Computed values

Crystal; Symmetry; Functional; Remark; Magnetization M [μ_B/atom]
Y4Mg2Se3S5; #8; r2SCAN; -; 0.00
Sn2IF3; #59; HSE06+D3; -; 0.00
LuHfTaO6; #13; r2SCAN; -; 0.00
CoIr2Pd2; #164; r2SCAN; -; 0.00
CaBeSiS4; #82; PBE; -; 0.00
T′-phase neodymium cuprate; -; r2SCAN+rVV10; 4f moments left out; 0.00
K2Zr(BO3)2; #166; r2SCAN; -; 0.00
CaLu4CoO8; #26; r2SCAN+U; the magnetic order is undecided; 0.21
Cd2SeS; #122; HSE06; -; 0.00
CaSe2; #205; PBE; -; 0.00
VI2; Fd-3m; r2SCAN+rVV10; -; 0.00
FrFeSn2O6; P-1; r2SCAN; -; 0.00
RbIF8; #107; r2SCAN; -; 0.00
CaPb2F6; #164; HSE06; -; 0.00
Na8Cd3S7; #44; r2SCAN; -; 0.00
Rb4Ti3F12; I4/mmm; r2SCAN+U; the magnetic order is undecided; 0.11
KNiBrCl2; #123; r2SCAN+U+rVV10; -; 0.00
HfI2Br; Amm2; PBE0; -; 0.00
BaOs2Ge2; I4/mmm; r2SCAN; -; 0.00
GeSiH2Cl6; #26; r2SCAN+rVV10; -; 0.00
Cs3AgI4; #114; r2SCAN+rVV10; -; 0.00
Na7Mn2Cl9F2; C2/m; r2SCAN+U; -; 0.00
Ba2Rh2Ir2B; #44; r2SCAN; -; 0.00
Gd2MgSe4; #122; r2SCAN; -; 0.00